First-principles data

monoclinic zirconia in P2_1/c, no. 14, V_O–V_O pair, charge +1, spin 1/2, on the O site with 4 Zr at a mean 2.21 Å and the O site with 3 Zr at a mean 2.09 Å, about C1 symmetry, nucleus: Zr with 6 O at 2.03 to 2.26 Å, with the most spin; PBEsol on HSE06 geometries (remark: hardly checked against measurements for such a metal; the orbital term is left out, and may be large; the isotropic part lacks core polarization); b(⁹¹Zr) (axial hf coupling, A∥ = a + 2b): -12.6 MHz